Calculated properties

transition-state theory on optB88-vdW//r2SCAN+rVV10 (no better than guessing on published processes) predicts that the initial uptake of RuO4 after the inhibitor trimethoxy(phenyl)silane (100 Pa; a layer with a one-molecule gap in each cell wherever it stays) on bare Cu(111) versus amorphous SiO2 with 4.1 OH per nm² (precursor at 10 Pa) (remark: r2SCAN+rVV10 missed its lab check on sticking probabilities; first steps on ideal surfaces, not a film's selectivity; one patch of a glass that a learned potential made; the limits are for a further step that takes 1 s or no time; the slab has a lower form; this approach missed its lab check on selectivity; uptake on Cu(111) may be too high) has a lower limit of log10 r_uptake(Cu(111)) − log10 r_uptake(SiO₂) at 150 °C of 10.1 and an upper limit of log10(R_Cu(111)/R_SiO₂) for uptake at 150 °C of 22.2.